[r2SCAN+rVV10] CaHfBr6 [P-31m]: ΔHf = -1.8 eV atom⁻¹
[r2SCAN+rVV10] C18H28Br2 [P-1, no. 2]: ΔHf = -0.1 eV atom⁻¹
[DFT-r2SCAN] Sc7Bi [Fm-3m]: ΔHf = -0.1 eV atom⁻¹
[r2SCAN+rVV10] C2HO2Cl3 [P2_1/c, no. 14]: ΔHf = -0.7 eV atom⁻¹
[DFT-r2SCAN] intermetallic MgHf5Ir6 [Immm, no. 71]: ΔHf = -0.9 eV atom⁻¹
[DFT-r2SCAN] intermetallic HfCuAu [I4mm, no. 107]: ΔHf = -0.4 eV atom⁻¹
[r2SCAN+rVV10] C5H5NCl2 [P2_1/m, no. 11]: ΔHf = -0.2 eV atom⁻¹
[DFT-r2SCAN] Zr8Co2Pt [C2/m]: ΔHf = -0.3 eV atom⁻¹
[DFT-r2SCAN] intermetallic Sc3Ag4Al2 [C2/m, no. 12]: ΔHf = -0.3 eV atom⁻¹
[DFT-r2SCAN] scandium zirconium nitride (Sc5ZrN4) [C2/m, no. 12]: ΔHf = -1.7 eV atom⁻¹
[r2SCAN+rVV10] silver bismuth tin selenide (AgBi2SnSe4) [P2/m, no. 10]: ΔHf = -0.3 eV atom⁻¹
[DFT-r2SCAN] potassium cobalt neptunium sulfide (KCoNpS3) [P2_1/m, no. 11]: ΔHf = -1.5 eV atom⁻¹
[r2SCAN+rVV10] C19H11N3 [P-1, no. 2]: ΔHf = 0.2 eV atom⁻¹
[DFT-r2SCAN] intermetallic Ti4Nb3Pd [Pmmm, no. 47]: ΔHf = -0.1 eV atom⁻¹
[r2SCAN+rVV10] La6SbAs3Se2 [C2/m, no. 12]: ΔHf = -2.0 eV atom⁻¹
[DFT-r2SCAN] intermetallic Ca3Ga2 [C2/c, no. 15]: ΔHf = -0.5 eV atom⁻¹
[r2SCAN+rVV10] PbAs2I8 [P-1, no. 2]: ΔHf = -0.3 eV atom⁻¹
[DFT-r2SCAN] intermetallic CoPdZn2 [P4/mmm, no. 123]: ΔHf = -0.3 eV atom⁻¹
[DFT-r2SCAN] potassium titanium tungsten oxide (K2TiW3O12) [R-3m, no. 166]: ΔHf = -2.5 eV atom⁻¹
[DFT-r2SCAN] VGeAs [P4/nmm, no. 129]: ΔHf = -0.3 eV atom⁻¹
[DFT-r2SCAN] intermetallic GdMgIn [P-62m, no. 189]: ΔHf = -0.5 eV atom⁻¹
[r2SCAN+rVV10] La6Si2PBr3 [C2/m, no. 12]: ΔHf = -1.5 eV atom⁻¹
[DFT-r2SCAN] Sr2PoO4 [Pbam]: ΔHf = -2.3 eV atom⁻¹
[DFT-r2SCAN] strontium scandium rhodium boride (SrScRh6B4) [Pmmm, no. 47]: ΔHf = -0.7 eV atom⁻¹